[DFT-r2SCAN] MgZn7Ge4O16 [P2/m]: density = 5.93 g/cm³, cohesive energy = 4.42 eV/atom
[r2SCAN+rVV10] ZnIn2SnN4 [I-4]: formation energy = -0.1 eV per atom
[DFT-r2SCAN] Fe2P-type Mn2P: shear modulus = 87 GPa, Young's modulus = 207 GPa
[DFT-HSE06] Tl3InO6 [R-3]: calculated band gap = 0.9 eV
[DFT-r2SCAN] Li2SrSiO4(10-10) slab [P3_121]: ionization potential = 4.5 eV
[r2SCAN+rVV10] CsScHf3Te2S6 [P-3m1]: formation energy = -1.7 eV per atom
[the study of doping limits (r2SCAN+rVV10, against HSE06's band edges)] SrSmInSeS3 [Pnma]: p-type doping limit above the valence-band top = 1.13 eV, n-type doping limit below the conduction-band bottom = 0.69 eV, lower doping limit = 0.69 eV
[the study of adsorption in the RPA (on RPBE's orbitals and r2SCAN's structures)] BiCuCl4(101) slab [I4_1/a], sites: 1: adsorption energy of CO in the RPA = -0.60 eV
[DFT-r2SCAN] ZrTaC2 [R-3m]: mean surface energy of the equilibrium shape = 1.67 J/m², share of the equilibrium shape on its main form of face = 100 %, flatness of the equilibrium shape = 1, elongation of the equilibrium shape = 1.01, sphericity of the equilibrium shape = 0.81, formation energy of a 5 nm particle = -0.712 eV per atom
[DFT-r2SCAN] LaAlBr6 [P4122]: net magnetic moment = 0.0 μB per atom
[DFT-HSE06] La4Pd2ThTe8 [P2]: calculated band gap = 1.5 eV
[DFT-r2SCAN] As2O5 [Pnma]: density = 4.75 g/cm³, cohesive energy = 3.99 eV/atom [experiment: As2O5 (P212121): cohesive energy 4.32 eV per atom; As2O5 (phase not stated): density 4.32 g/cm³ (amorphous powder)]
[DFT-r2SCAN] Ba3Pd2(20-1) slab [C2/m]: surface energy = 0.4 J/m²
[DFT-r2SCAN] Zn3ScN3 [P6_3/mmc]: shear modulus = 92 GPa, Young's modulus = 233 GPa
[DFT-HSE06] Sr2Si5N8 [Pnma]: calculated band gap = 4.6 eV [experiment: Sr2Si5N8 (Pmn21): optical gap 4.4 eV (approximate, reflection spectrum)]
[r2SCAN+rVV10] Li3Mg2Al7Sb4Te8(010) slab [P1]: surface energy = 0.3 J/m²
[DFT-r2SCAN] Ta2W6CoAl [P2/m]: volume = 16 Å³ per atom
[DFT-r2SCAN] Zr36Ni11SnN12 [Pmm2]: bulk modulus = 162 GPa
[DFT-r2SCAN] LuTeBr(001) slab [Pmmn]: surface energy = 0.0 J/m²
[r2SCAN+U] NaPbVO5 [C2/c]: calculated least direct gap = 1.93 eV
[r2SCAN+rVV10] Hf4AgHg(001) slab [P4/mmm]: work function = 4.0 eV
[DFT-r2SCAN] TaWB2 [Amm2], (111) surface (remark: on the TaB side of (111), next to B, Ta and W): barrier to splitting adsorbed N2 in r2SCAN = 0.84 eV, energy of N2's fragments side by side in r2SCAN = -0.38 eV
[DFT-r2SCAN] Fe2Co4Pt9Al(114) slab [P4/mmm] (remark: on (114), with the saddle 0.15 eV below the gas): barrier to splitting gaseous H2O in r2SCAN = 0.00 eV
[DFT-r2SCAN] Mg3Be6Ga8Al2N16 [P-3m1]: density = 4.65 g/cm³, energy above competing phases = 125 meV/atom, cohesive energy = 4.72 eV/atom